First-principles data

Ti2Ga3 in #83 (geometry optimized at the r²SCAN level) was studied in DFT (PBEsol), where its resistivity–mean free path product for transport along a, constant-λ approximation equals 14.2 ×10⁻¹⁶ Ω m², its ρλ along the c axis at constant λ equals 19.2 ×10⁻¹⁶ Ω m² and its resistivity × mean free path (constant MFP, based on direction-averaged conductivity) equals 15.6 ×10⁻¹⁶ Ω m².
Within r²SCAN + SOC, BaMg2Pb2 in #129 (geometry optimized at the r²SCAN level) is found to have a resistivity–mean free path product for transport along a, constant-λ approximation of 24.7 ×10⁻¹⁶ Ω m², a ρλ along the c axis at constant λ of 451 ×10⁻¹⁶ Ω m² and a resistivity × mean free path (constant MFP, based on direction-averaged conductivity) of 36.1 ×10⁻¹⁶ Ω m².
Within DFT (r2SCAN), Chevrel phase CaMo6S8 (geometry optimized at the r²SCAN level) is found to have a resistivity–mean free path product for transport along a, constant-λ approximation of 39.7 ×10⁻¹⁶ Ω m², a ρλ along the c axis at constant λ of 28.7 ×10⁻¹⁶ Ω m² and a resistivity × mean free path (constant MFP, based on direction-averaged conductivity) of 35.2 ×10⁻¹⁶ Ω m².
LuNiGa2 in #63 (r2SCAN-optimized geometry with lattice parameters a < c < b) was studied in LAK, where its resistivity–mean free path product for transport along a, constant-λ approximation equals 11.7 ×10⁻¹⁶ Ω m², its resistivity–mean free path product for transport along b, constant-λ approximation equals 19.8 ×10⁻¹⁶ Ω m², its ρλ along the c axis at constant λ equals 21.2 ×10⁻¹⁶ Ω m² and its resistivity × mean free path (constant MFP, based on direction-averaged conductivity) equals 16.4 ×10⁻¹⁶ Ω m².
spinel CuZr2S4 (geometry optimized at the r²SCAN level) was studied in hybrid DFT (HSE06), where its product of bulk resistivity and electron mean free path, ρ₀λ, for constant mean free path equals 22.4 ×10⁻¹⁶ Ω m².
Within LAK, La2InGe2 in #127 (geometry optimized at the r²SCAN level) is found to have a resistivity–mean free path product for transport along a, constant-λ approximation of 33.5 ×10⁻¹⁶ Ω m², a ρλ along the c axis at constant λ of 15.1 ×10⁻¹⁶ Ω m² and a resistivity × mean free path (constant MFP, based on direction-averaged conductivity) of 23.8 ×10⁻¹⁶ Ω m².
RuSn2 in #140 (geometry optimized at the r²SCAN level) was studied in DFT (r2SCAN), where its resistivity–mean free path product for transport along a, constant-λ approximation equals 10.0 ×10⁻¹⁶ Ω m², its ρλ along the c axis at constant λ equals 13.5 ×10⁻¹⁶ Ω m² and its resistivity × mean free path (constant MFP, based on direction-averaged conductivity) equals 11.0 ×10⁻¹⁶ Ω m².
Within r²SCAN + SOC, Ta4N5 in I4/m (r2SCAN structure) is found to have a resistivity–mean free path product for transport along a, constant-λ approximation of 38.4 ×10⁻¹⁶ Ω m², a ρλ along the c axis at constant λ of 7.16 ×10⁻¹⁶ Ω m² and a resistivity × mean free path (constant MFP, based on direction-averaged conductivity) of 15.7 ×10⁻¹⁶ Ω m².
LaPdTl in #189 (geometry optimized at the r²SCAN level) was studied in DFT (r2SCAN), where its resistivity–mean free path product for transport along a, constant-λ approximation equals 25.6 ×10⁻¹⁶ Ω m², its ρλ along the c axis at constant λ equals 12.4 ×10⁻¹⁶ Ω m² and its resistivity × mean free path (constant MFP, based on direction-averaged conductivity) equals 18.9 ×10⁻¹⁶ Ω m².
1T-TiSe2 (geometry optimized at the r²SCAN level) was studied in r²SCAN + SOC (remark: without dispersion, so weakly bound layers or chains may lie too far apart; it has a gap, or nearly one, in some functional, so may be no metal; the lattice has imaginary phonons at 295 K in one or more functionals), where its resistivity–mean free path product for transport along a, constant-λ approximation equals 66.2 ×10⁻¹⁶ Ω m², its ρλ along the c axis at constant λ equals 394 ×10⁻¹⁶ Ω m² and its resistivity × mean free path (constant MFP, based on direction-averaged conductivity) equals 91.6 ×10⁻¹⁶ Ω m².
LuPd3 in #221 (geometry optimized at the r²SCAN level) was studied in r²SCAN + SOC, where its product of bulk resistivity and electron mean free path, ρ₀λ, for constant mean free path equals 13.5 ×10⁻¹⁶ Ω m².
Li2AuSn2 in #141 (geometry optimized at the r²SCAN level) was studied in hybrid DFT (HSE06), where its resistivity–mean free path product for transport along a, constant-λ approximation equals 17.1 ×10⁻¹⁶ Ω m², its ρλ along the c axis at constant λ equals 25.4 ×10⁻¹⁶ Ω m² and its resistivity × mean free path (constant MFP, based on direction-averaged conductivity) equals 19.2 ×10⁻¹⁶ Ω m².
La3Ga in #221 (geometry optimized at the r²SCAN level) was studied in DFT (r2SCAN) (remark: the lattice has imaginary phonons at 295 K in one or more functionals), where its product of bulk resistivity and electron mean free path, ρ₀λ, for constant mean free path equals 11.0 ×10⁻¹⁶ Ω m².
RbCu4Se3 in P4/mmm (r2SCAN structure) was studied in DFT (r2SCAN), where its resistivity–mean free path product for transport along a, constant-λ approximation equals 24.2 ×10⁻¹⁶ Ω m², its ρλ along the c axis at constant λ equals 132 ×10⁻¹⁶ Ω m² and its resistivity × mean free path (constant MFP, based on direction-averaged conductivity) equals 33.3 ×10⁻¹⁶ Ω m².
Within LAK, LuCd3 in Cmcm (r2SCAN structure, axes c < a < b) is found to have a resistivity–mean free path product for transport along a, constant-λ approximation of 22.9 ×10⁻¹⁶ Ω m², a resistivity–mean free path product for transport along b, constant-λ approximation of 17.0 ×10⁻¹⁶ Ω m², a ρλ along the c axis at constant λ of 11.2 ×10⁻¹⁶ Ω m² and a resistivity × mean free path (constant MFP, based on direction-averaged conductivity) of 15.6 ×10⁻¹⁶ Ω m².
tetragonal YC2 was studied in DFT (r2SCAN) (remark: not checked against measurements), where its resistivity–mean free path product for transport along a, constant-λ approximation equals 12.6 ×10⁻¹⁶ Ω m², its ρλ along the c axis at constant λ equals 8.14 ×10⁻¹⁶ Ω m² and its direction-averaged ρ₀λ product (constant mean free path approximation) equals 10.6 ×10⁻¹⁶ Ω m².
YIrGe2 in #71 (relaxed using the r2SCAN functional, a the shortest axis and c the longest) was studied in DFT (r2SCAN), where its resistivity–mean free path product for transport along a, constant-λ approximation equals 13.4 ×10⁻¹⁶ Ω m², its resistivity–mean free path product for transport along b, constant-λ approximation equals 52.2 ×10⁻¹⁶ Ω m², its ρλ along the c axis at constant λ equals 44.9 ×10⁻¹⁶ Ω m² and its resistivity × mean free path (constant MFP, based on direction-averaged conductivity) equals 25.8 ×10⁻¹⁶ Ω m².
Within hybrid DFT (HSE06), LaNiSn2 in #63 (r2SCAN-optimized geometry with lattice parameters a < c < b) is found to have a resistivity–mean free path product for transport along a, constant-λ approximation of 16.8 ×10⁻¹⁶ Ω m², a resistivity–mean free path product for transport along b, constant-λ approximation of 22.6 ×10⁻¹⁶ Ω m², a ρλ along the c axis at constant λ of 15.7 ×10⁻¹⁶ Ω m² and a resistivity × mean free path (constant MFP, based on direction-averaged conductivity) of 17.9 ×10⁻¹⁶ Ω m².
Within DFT (r2SCAN), Pt2Sn3 in P63/mmc (r2SCAN structure) is found to have a resistivity–mean free path product for transport along a, constant-λ approximation of 12.1 ×10⁻¹⁶ Ω m², a ρλ along the c axis at constant λ of 28.6 ×10⁻¹⁶ Ω m² and a resistivity × mean free path (constant MFP, based on direction-averaged conductivity) of 14.9 ×10⁻¹⁶ Ω m².
BaRh2Si2 in #14 (r2SCAN-relaxed structure, b < c < a) was studied in hybrid DFT (HSE06), where its resistivity × mean free path (constant MFP, based on direction-averaged conductivity) equals 36.2 ×10⁻¹⁶ Ω m².
CsRh2As2 in I4/mmm (r2SCAN structure) was studied in hybrid DFT (HSE06), where its resistivity–mean free path product for transport along a, constant-λ approximation equals 20.5 ×10⁻¹⁶ Ω m², its ρλ along the c axis at constant λ equals 148 ×10⁻¹⁶ Ω m² and its resistivity × mean free path (constant MFP, based on direction-averaged conductivity) equals 28.7 ×10⁻¹⁶ Ω m².
AlB2-type TaB2 in #191 was studied in TASK (remark: not checked against measurements), where its resistivity–mean free path product for transport along a, constant-λ approximation equals 5.89 ×10⁻¹⁶ Ω m², its ρλ along the c axis at constant λ equals 5.52 ×10⁻¹⁶ Ω m² and its direction-averaged ρ₀λ product (constant mean free path approximation) equals 5.76 ×10⁻¹⁶ Ω m².
ScAlGe in #63 (r2SCAN-optimized geometry with lattice parameters a < c < b) was studied in DFT (PBEsol), where its resistivity–mean free path product for transport along a, constant-λ approximation equals 14.3 ×10⁻¹⁶ Ω m², its resistivity–mean free path product for transport along b, constant-λ approximation equals 24.1 ×10⁻¹⁶ Ω m², its ρλ along the c axis at constant λ equals 23.4 ×10⁻¹⁶ Ω m² and its resistivity × mean free path (constant MFP, based on direction-averaged conductivity) equals 19.5 ×10⁻¹⁶ Ω m².
Within DFT (PBEsol), Mo2IrB2 in #58 (DFT-r2SCAN optimised structure, c_0 < a_0 < b_0) is found to have a resistivity–mean free path product for transport along a, constant-λ approximation of 18.7 ×10⁻¹⁶ Ω m², a resistivity–mean free path product for transport along b, constant-λ approximation of 11.1 ×10⁻¹⁶ Ω m², a ρλ along the c axis at constant λ of 17.1 ×10⁻¹⁶ Ω m² and a resistivity × mean free path (constant MFP, based on direction-averaged conductivity) of 14.8 ×10⁻¹⁶ Ω m².
Within LAK, LuNi2Ge2 in #139 (geometry optimized at the r²SCAN level) is found to have a resistivity–mean free path product for transport along a, constant-λ approximation of 12.2 ×10⁻¹⁶ Ω m², a ρλ along the c axis at constant λ of 8.59 ×10⁻¹⁶ Ω m² and a resistivity × mean free path (constant MFP, based on direction-averaged conductivity) of 10.7 ×10⁻¹⁶ Ω m².
Zr6CoAs2 in #189 (geometry optimized at the r²SCAN level) was studied in r²SCAN + SOC, where its resistivity–mean free path product for transport along a, constant-λ approximation equals 34.5 ×10⁻¹⁶ Ω m², its ρλ along the c axis at constant λ equals 7.42 ×10⁻¹⁶ Ω m² and its resistivity × mean free path (constant MFP, based on direction-averaged conductivity) equals 15.6 ×10⁻¹⁶ Ω m².
Within LAK, IrTe2 in #5 (r²SCAN geometry, b < a < c setting) (remark: without dispersion, so weakly bound layers or chains may lie too far apart) is found to have a resistivity × mean free path (constant MFP, based on direction-averaged conductivity) of 36.2 ×10⁻¹⁶ Ω m².
Within LAK, SrRu2Ge2 in #139 (geometry optimized at the r²SCAN level) is found to have a resistivity–mean free path product for transport along a, constant-λ approximation of 24.8 ×10⁻¹⁶ Ω m², a ρλ along the c axis at constant λ of 27.6 ×10⁻¹⁶ Ω m² and a resistivity × mean free path (constant MFP, based on direction-averaged conductivity) of 25.7 ×10⁻¹⁶ Ω m².
parkerite (Ni3Bi2S2) (crystal structure from r²SCAN, lattice constants ordered c < b < a) was studied in LAK, where its resistivity × mean free path (constant MFP, based on direction-averaged conductivity) equals 21.7 ×10⁻¹⁶ Ω m².
BaPd4B in Pnma (r2SCAN structure, axes b < a < c) was studied in DFT (PBEsol), where its resistivity–mean free path product for transport along a, constant-λ approximation equals 18.2 ×10⁻¹⁶ Ω m², its resistivity–mean free path product for transport along b, constant-λ approximation equals 34.4 ×10⁻¹⁶ Ω m², its ρλ along the c axis at constant λ equals 54.9 ×10⁻¹⁶ Ω m² and its resistivity × mean free path (constant MFP, based on direction-averaged conductivity) equals 29.4 ×10⁻¹⁶ Ω m².
La3Ir2 in #148 (geometry optimized at the r²SCAN level) was studied in r²SCAN + SOC (remark: the structure isn't fully relaxed), where its resistivity–mean free path product for transport along a, constant-λ approximation equals 35.0 ×10⁻¹⁶ Ω m², its ρλ along the c axis at constant λ equals 41.5 ×10⁻¹⁶ Ω m² and its resistivity × mean free path (constant MFP, based on direction-averaged conductivity) equals 36.9 ×10⁻¹⁶ Ω m².
Li2AuGa in #216 (geometry optimized at the r²SCAN level) was studied in r²SCAN + SOC, where its product of bulk resistivity and electron mean free path, ρ₀λ, for constant mean free path equals 9.15 ×10⁻¹⁶ Ω m².